compound; symmetry; method; net magnetization [μB/atom]
HgZnI4; I-4; vdW-DF-cx; 0.00